Crystal	Space group	Theory	E$_{f}$ [eV/atom]
BaSr2O3	P-3m1	r2SCAN	-2.88
Ta$_{3}$TiB$_{8}$	P6/mmm	r2SCAN	-0.81
CsSbSe$_{2}$	P2$_{1}$/c	r2SCAN+rVV10	-0.85
Al$_{7}$MgSr$_{2}$	P-4m2	r2SCAN	-0.25